DFT results

PBE0-D3(BJ)//ωB97X-D3(BJ) run on the gas-phase dissociative ionization e⁻ + AsH2(NHtBu) → AsH2 + NHtBu⁺ (rearranged) + 2 e⁻ (remark: not checked against measurements) finished: minimum energy thermochemically required for the reaction at 0 K = 7.38 eV
ωB97M-V/SMD//B3LYP-D4 run on cleavage of the W–O bond by H3PO4 in water for the WO2(OH)-OWO2OH cluster model of WO3, 3 extra explicit H2O, [etchant] = 1 M, incoming ligand coordinates to the metal first (remark: this method missed its lab check; includes the metal's uptake of water; the metal may hold too few waters; forms with a further bridge, which can be much lower, were left out) finished: G(reactant complex) − G(separated reactants) at 25 °C = -28.8 kJ/mol, G_rel of the 1st TS (forming W–O bond, 25 °C, zero at separated reactants) = -23.4 kJ/mol, G(first intermediate) − G(separated reactants) at 25 °C (intermediate with the bond intact and a new non-water group on the metal) = -33.5 kJ/mol, G_rel(TS2) at 25 °C (W–O bond making, isolated reactants = 0) = -9.2 kJ/mol, Gibbs free energy change at 25 °C from the separated reactants to the second intermediate, with the bond intact and a new non-water ligand on the metal center = -16.1 kJ/mol, free energy of the product complex with respect to the isolated reactants at 25 °C = 9.9 kJ/mol
optB88-vdW//rev-vdW-DF2 run on SiI2 on the Co/Si-terminated (100) surface of CoSi (remark: the same calculation in rev-vdW-DF2 missed its lab check on binding energies; some starts fell apart, so it may be short-lived) finished: Gibbs adsorption energy within the harmonic approximation at 200 °C and 10 Pa = -2.06 eV, Gibbs adsorption energy within the harmonic approximation at 300 °C and 10 Pa = -1.79 eV, Gibbs adsorption energy within the harmonic approximation at 400 °C and 10 Pa = -1.52 eV
LAK on r2SCAN geometries run on a-InGaZnO (In:Ga:Zn = 2:1:2), O atom (neighbours Zn at 1.97 Å (which has 4 O), In at 2.11 Å (6 O), In at 2.22 Å (5 O), In at 2.34 Å (6 O); 2.72 Å from the defect) at an O vacancy holding one H (charge +1; as H on metal; the missing O was bonded to 2 In and 2 Zn; nearest metals Zn at 1.8 Å, Zn at 1.9 Å, In at 2.2 Å, In at 2.6 Å and Ga at 3.4 Å) (remark: such values missed their lab check; a learned potential made the glass; the sign means little, as η is near 1) finished: oxygen-17 quadrupolar coupling C_Q = -1.48 MHz, EFG tensor asymmetry = 0.92
RPBE//r2SCAN+rVV10 run on Cu(111) (clean surface), reaction HfCp(NMe2)3 → Hf(NMe2)3* + C5H5* (HfCp(NMe2)3 = (cyclopentadienyl)tris(dimethylamido)hafnium), surface cell area 0.88 nm² (remark: r2SCAN+rVV10 missed its lab check on barriers; a lower path may exist; crowded by its periodic images) finished: activation barrier from the adsorbed state = 0.93 eV, ΔE‡ relative to the separated reactants = 3.12 eV
optB86b-vdW on r2SCAN geometries run on titanium monocarbide [Fm-3m], vacancy-assisted Ru migration, substituting for Ti, as a complex with a vacant Ti site (remark: not checked against measurements) finished: solute–vacancy binding energy (positive = attractive) = 0.70 eV
LDA on r2SCAN+rVV10 geometries run on Yb-for-Ga substitution at the (10-10) 180° domain wall of wurtzite-structure GaN, zigzag inversion domain boundary (IDB*), charge state q = 0, one defect per 99 Å² of wall (remark: not checked against measurements) finished: energy of attraction between the defect and the domain wall (negative if they repel) = 0.123 eV, defect energy offset between the two domains, magnitude = 0.000 eV
detailed balance with unit sticking on r2SCAN+rVV10//rev-vdW-DF2 run on CH3NCO* on Ru(10-11) (remark: the same calculation in rev-vdW-DF2 missed its lab check on binding energies) finished: log₁₀ of the desorption rate coefficient in s⁻¹ at 200 °C = -7.4, log₁₀ of the desorption rate coefficient in s⁻¹ at 300 °C = -3.0, log₁₀ of the desorption rate coefficient in s⁻¹ at 400 °C = 0.1
LAK + Boltzmann transport with a constant relaxation time run on Heusler InLuPd2, DFT-r2SCAN optimised crystal structure (remark: the same calculation in r2SCAN missed its lab check on Hall coefficients for a constant mean free path; the mean Hall coefficient's sign depends on the scattering that is assumed) finished: weak-field ordinary Hall coefficient at 295 K = 0.053 ×10⁻¹⁰ m³/C
r2SCAN on r2SCAN+rVV10 geometries run on free-standing rutile (P42/mnm) TiO2(110) slab with 4 cation layers, 2×1 surface unit cell, area 38 Å², H2O adsorbed on both sides, 5 on each (remark: the same calculation in r2SCAN+rVV10 missed its lab check) finished: surface formation energy (mean of both faces, relative to the crystal and free H2O at 0 K) = -0.91 J/m2, E_ads per H2O on the clean slab (negative if exothermic) = -0.718 eV
r2SCAN+rVV10 run on rock-salt MgO supercell with 2 of its 16 Mg atoms replaced by Be, one quasi-random cell, (111) film clamped to the lattice of NbN, space group P1, pseudocubic axes a ≤ b ≤ c (remark: not checked against measurements) finished: lattice parameter a = 4.288 Å, cell parameter along the b axis = 4.296 Å, cell parameter along the c axis = 4.340 Å, V_cell/Z = 19.91 Å^3, largest cell-angle deviation Δθ_max from 90° = 3.5 degrees
HSE06 on r2SCAN geometries run on low-density amorphous InGaZnO4 (5.53 g/cm³), O atom (bonded to 3 In and 1 Zn; 3.37 Å from the defect) at interstitial H (charge -1; as H on metal; nearest metals Zn at 1.6 Å, Ga at 2.0 Å, Zn at 3.0 Å, Zn at 3.1 Å and In at 3.2 Å) (remark: such values missed their lab check; a learned potential made the glass; usually not the lowest form at this charge) finished: oxygen-17 quadrupolar coupling C_Q = -2.10 MHz